{"formula": "Mn3Fe5", "sg": "R-3m", "xc": "GGA-PBEsol", "remark": "not the ground state; doubtful", "density of states within about 0.4 eV of the Fermi level [states/eV per atom]": 1.582}
{"formula": "B2 PdCu", "sg": "Pm-3m", "case": "Ta at the Pd position, on 1 of 16 sublattice sites", "xc": "GGA-PBEsol", "remark": "doubtful: the average over energy may be far from the value at the Fermi level itself, and can even change the other way", "density of states within about 0.4 eV of the Fermi level [states/eV per atom]": 0.487}
{"formula": "Sc3Pt2Al", "sg": "C2/m", "case": "Ga at the Al position, on 1 of 6 sublattice sites", "xc": "GGA-PBEsol", "density of states within about 0.4 eV of the Fermi level [states/eV per atom]": 0.616}
{"formula": "PtPd3Sb", "sg": "C2/m", "xc": "HSE", "density of states within about 0.4 eV of the Fermi level [states/eV per atom]": 0.409}
{"formula": "Ti3Si", "sg": "Cmcm", "case": "As at the Si position, on 1 of 8 sublattice sites", "xc": "GGA-PBEsol", "density of states within about 0.4 eV of the Fermi level [states/eV per atom]": 1.075}
{"formula": "SrAu2Al2", "sg": "P4/nmm", "case": "neutral Sr vacancy, 40-atom cell", "xc": "OFR2", "density of states within about 0.4 eV of the Fermi level [states/eV per atom]": 0.487}
{"formula": "La5Ga2Sn", "sg": "I4/mcm", "xc": "WC", "density of states within about 0.4 eV of the Fermi level [states/eV per atom]": 1.216}
{"formula": "HfSnTe2", "sg": "P4mm", "xc": "optB88-vdW", "density of states within about 0.4 eV of the Fermi level [states/eV per atom]": 0.669}
{"formula": "Co2NiCuAl4", "sg": "Amm2", "xc": "HISS", "density of states within about 0.4 eV of the Fermi level [states/eV per atom]": 0.227}
{"formula": "La2Pt4NiGa3", "sg": "P-4m2", "case": "neutral Ga vacancy defect (5-fold site), cell size N_atoms = 30", "xc": "HSE", "density of states within about 0.4 eV of the Fermi level [states/eV per atom]": 0.450}
{"formula": "Y4AlS3", "sg": "Cmmm", "xc": "HSE", "density of states within about 0.4 eV of the Fermi level [states/eV per atom]": 0.298}
{"formula": "Sr4Hf3TiO11", "sg": "Pm", "xc": "GGA-PBEsol", "density of states within about 0.4 eV of the Fermi level [states/eV per atom]": 0.238, "energy of mixing from Sr4Ti4O11 and Sr4Hf4O11 in the Pmm2 structure [meV/atom]": 7.689}
{"formula": "CaCu6As2", "sg": "P4/mmm", "case": "neutral Cu vacancy defect (14-fold site), cell size N_atoms = 36", "xc": "GGA-PBEsol", "density of states within about 0.4 eV of the Fermi level [states/eV per atom]": 0.346}
{"formula": "Mn2Pd7Sn3", "sg": "I4/mmm", "xc": "GGA-PBEsol", "remark": "doubtful: it relaxed to a cell whose proportions differ from the given one's by over 8%", "density of states within about 0.4 eV of the Fermi level [states/eV per atom]": 0.462, "spin polarisation near the Fermi level [%]": -13.55, "largest spin moment on one atom [μB]": 3.935}
{"formula": "Sc2CuSe", "sg": "P21/m", "xc": "HSE", "density of states within about 0.4 eV of the Fermi level [states/eV per atom]": 0.458}
{"formula": "Hf2Pt9Ga", "sg": "P4/mmm", "case": "neutral Pt vacancy defect (site 3 of 4), cell size N_atoms = 24", "xc": "HSE", "density of states within about 0.4 eV of the Fermi level [states/eV per atom]": 0.327}
{"formula": "CaF2-type platinum dialuminide", "case": "Sn at the Pt position, on 1 of 16 sublattice sites", "xc": "LDA", "density of states within about 0.4 eV of the Fermi level [states/eV per atom]": 0.366}
{"formula": "Li2InSbSe4", "sg": "I-4m2", "xc": "MS-B86bl", "density of states within about 0.4 eV of the Fermi level [states/eV per atom]": 0.130}
{"formula": "Ni3Cu4", "sg": "R3m", "case": "Ag at the Cu position (site 1 of 4), 25% Ag doping", "xc": "rev-vdW-DF2", "density of states within about 0.4 eV of the Fermi level [states/eV per atom]": 0.964, "spin polarisation near the Fermi level [%]": -25.06, "net spin moment of the cell [μB]": 0.727, "largest spin moment on one atom [μB]": 0.460}
{"formula": "IrAgCu6", "sg": "P4/mmm", "case": "neutral Cu antisite on the Ir site, cell size N_atoms = 32", "xc": "TM", "density of states within about 0.4 eV of the Fermi level [states/eV per atom]": 0.503}
{"formula": "Ti7Co3", "sg": "P63mc", "case": "neutral native Ti interstitial, cell size N_atoms = 40", "xc": "HSE", "density of states within about 0.4 eV of the Fermi level [states/eV per atom]": 0.742}
{"formula": "YAu4", "sg": "C2/m", "case": "Ag at the Au position, on 1 of 24 sublattice sites", "xc": "r²SCAN", "density of states within about 0.4 eV of the Fermi level [states/eV per atom]": 0.270}
{"formula": "osbornite (titanium(III) nitride)", "xc": "r²SCAN", "density of states within about 0.4 eV of the Fermi level [states/eV per atom]": 0.402}
{"formula": "Ti2Al", "sg": "P-62m", "case": "neutral Ti antisite on the Al site, cell size N_atoms = 36", "xc": "HSEsol", "density of states within about 0.4 eV of the Fermi level [states/eV per atom]": 0.427}
{"formula": "Al4Zr2C5", "sg": "R-3m", "case": "N at the C position (next to 5 Al), on 1 of 15 sublattice sites", "xc": "HSE", "density of states within about 0.4 eV of the Fermi level [states/eV per atom]": 0.065}
{"formula": "Ti3TaC", "sg": "C2/m", "case": "B at the C position, on 1 of 6 sublattice sites", "xc": "GGA-PBEsol", "density of states within about 0.4 eV of the Fermi level [states/eV per atom]": 1.006}
{"formula": "Ni3GaTe2", "case": "sheet", "xc": "MS0", "density of states within about 0.4 eV of the Fermi level [states/eV per atom]": 0.547}
{"formula": "SnCdSe2", "sg": "P4/mmm", "case": "Sb at the Cd position, on 1 of 8 sublattice sites", "xc": "rev-vdW-DF2", "density of states within about 0.4 eV of the Fermi level [states/eV per atom]": 0.201}
{"formula": "Cr2Ir9Ni", "sg": "P4/mmm", "case": "neutral Cr vacancy defect, cell size N_atoms = 48", "xc": "r²SCAN", "remark": "doubtful", "density of states within about 0.4 eV of the Fermi level [states/eV per atom]": 0.866, "spin polarisation near the Fermi level [%]": 18.93, "net spin moment of the cell [μB]": 1.502, "largest spin moment on one atom [μB]": 2.416}
{"formula": "NbSn5", "sg": "Pmma", "xc": "HSE", "density of states within about 0.4 eV of the Fermi level [states/eV per atom]": 0.375}
{"formula": "CaTiIr2Ge", "sg": "I-4m2", "case": "neutral Ti vacancy, 25-atom cell", "xc": "r²SCAN", "density of states within about 0.4 eV of the Fermi level [states/eV per atom]": 0.575}
{"formula": "Y2FeRu3As2P2", "sg": "C2", "xc": "HSE", "density of states within about 0.4 eV of the Fermi level [states/eV per atom]": 0.261, "energy of mixing from YRu2AsP and YFe2AsP in the I4mm structure [meV/atom]": 11.31}